{"formula": "amorphous SiO2 with a surface OH density of 4.1 nm⁻²", "case": "band of the antisymmetric C-H stretch of CH2 bonded to C and N (the higher in wavenumber of 2 such; one mode per cell) at the reacting site before the step O-H* + (O)2Hf(NEtMe)2* → (O)3Hf(NEtMe)* + HNEtMe (earlier: Hf(NEtMe)4 binds at O-H and loses NEtMe as HNEtMe, then the grafted group loses NEtMe as HNEtMe to another O-H), 1.5 nm² cell", "xc": "rev-vdW-DF2", "remark": "not checked against measurements; one small patch, and a learned potential made the glass", "infrared intensity per cell for polarization perpendicular to the surface [km/mol]": 1.2}
{"formula": "monoclinic hafnium oxide", "case": "F at the O position complexed with La at the Hf position, charge -2, on the O site with 3 Hf at 2.04 to 2.14 Å, atom: F with 3 Hf at 2.07 to 2.74 Å, 2 O at 2.29 to 2.44 Å and 1 La at 2.42 Å, part of the defect", "xc": "HSE06 ΔSCF on r²SCAN geometries", "remark": "such values missed their lab check, which had only other elements", "F 1s core-level binding energy shift relative to substitutional F on the O site in charge state +1 [eV]": -1.76}
{"formula": "hydroxyl-covered (0001) face of alpha-Al2O3 bearing 15.3 bridged OH groups per square nanometre", "case": "surface O atom (bonded to 2 Al, and to V of the adsorbate; accepting an H bond from O; 0.1 Å above the adsorbate-free surface's top heavy atom) beside the adsorbed product of the step O-H* + VO(OiPr)3 → O-VO(OiPr)2* + iPrOH, coverage 0.73 per nm²", "xc": "r²SCAN+rVV10", "remark": "the product may have lower forms", "shortest O-Al bond distance [Å]": 1.87, "longest O–Al bond length [Å]": 2.07, "surface–adsorbate O–V bond length [Å]": 1.74, "H···acceptor distance of the hydrogen bond accepted from O [Å]": 2.25}